First-principles data

crystal; case; method; remark; log10(k1/s⁻¹), forward step, T = 200 °C; log10(k1/s⁻¹), forward step, T = 300 °C; log10(k1/s⁻¹), forward step, T = 400 °C; log10 of the reverse reaction rate per site in s⁻¹ at unit coverages and 300 °C; log10 of the probability of reaction per surface impingement from the gas at 300 °C
decomposition of surface-bound CHCCCH to surface-bound CHCCC and hydrogen adatom on Mo(110); -; harmonic transition-state theory on optB88-vdW//rev-vdW-DF2; the same calculation in rev-vdW-DF2 missed its lab check on barriers; 4.4; 5.9; 7.0; 3.6; 0.0
the reaction Ir(cod)(Cp)* → Ir(Cp)* + cod* on Ir(211); cod: 1,5-cyclooctadiene; harmonic transition-state theory on optB88-vdW//rev-vdW-DF2; "the same calculation in rev-vdW-DF2 missed its lab check on barriers; a lower path, on which other bonds change too, may exist; only an estimate, as no saddle converged"; -25.6; -18.5; -13.5; -47.9; -17.4